Simulation summary

Crystal; Theory; Remark; Segregation energy relative to the most stable site in bulk Ir (negative = favourable) [eV]
O diffusion along the Σ5 (310)[001] symmetric tilt grain boundary in fcc Ir; RPBE; the same calculation in r2SCAN missed its lab check; -1.41